DFT results

| crystal | symmetry | case | method | result | experiment |
|---|---|---|---|---|---|
| Z-phase TaCrN | P4/nmm, no. 129 | +1.5% biaxial strain in the (001) plane, other dimensions held | DFT (r2SCAN) | density of states within about 0.2 eV of the Fermi energy 0.367 states/eV per atom; energy relative to the unstrained structure 13.27 meV atom⁻¹; mean in-plane stress (negative in compression) 12.26 GPa | - |
| GeBi2S2Te2 | R3m, no. 160 | - | DFT (LDA) | formation energy per atom -0.28 eV atom⁻¹ | - |
| Mg2Cd3S3Se2 | R3m | - | HSE03 | calculated band gap 1.74 eV | - |
| NbPdAl | P63/mmc, no. 194 | - | SevenNet-0 (machine-learned potential) | GH 41.04 GPa; E_Hill 114.4 GPa; c11 251.7 GPa; c12 161.8 GPa; c13 141.2 GPa; c33 229.6 GPa | - |
| Sr5SSe4 | I4/mmm | at 3 GPa | DFT (PBEsol) | V/N 27.5 Å^3/atom | - |
| CoPt2Ni | P2/m, no. 10 | - | DFT (PBEsol) | compression modulus 254 GPa | - |
| stannite Cu2ZnGeSe4 | I-42m, no. 121 | - | DFT (r2SCAN) | crystallographic density Dx 5.540 g/cc; average nearest-neighbour interatomic distance 2.405 Å; lattice parameter along the a axis 5.579 Å; lattice parameter c 11.19 Å; average Ge-site bond length (4 nearest neighbors) 2.413 Å | density 5.5 g/cm³ (tetragonal stannite, observed), a = 5.61 Å (reported as stannite, Cu/Zn disorder likely, X-ray diffraction) |
| AgGaCl3Br | P1 | -2% uniaxial strain along [100] | HISS | calculated Eg^dir 5.461 eV | - |